First-principles data

DFT-PBEsol gives In3Ga5N8 (space group Pm) (+1.5% biaxial strain in the (001) plane) a volume of 13.0 Å3/atom.

PBE+D3(BJ) predicts that Al2TeSe (space group No. 160) has a minimum optical phonon frequency ω_min at the Γ point (imaginary modes negative) of 54.45 1/cm.